* Mg₂Mn(CN₂)₃ [P6₃/mcm]: r²SCAN mass per unit volume 2.81 g/cm³, energy above the lowest-energy combination of other phases 1 meV atom⁻¹, atomization energy per atom 5.46 eV atom⁻¹
* Li₂Ge₂S₅ [Pmm2]: r2SCAN+D4 mass per unit volume 2.81 g/cm³, energy above the lowest-energy combination of other phases 24 meV atom⁻¹
* RbBiMo₂O₈ [P-3m1]: r²SCAN mass per unit volume 4.14 g/cm³, energy above the lowest-energy combination of other phases 38 meV atom⁻¹, atomization energy per atom 5.10 eV atom⁻¹
* PoTe [P-3m1]: r2SCAN+rVV10 mass per unit volume 7.86 g/cm³, atomization energy per atom 2.48 eV atom⁻¹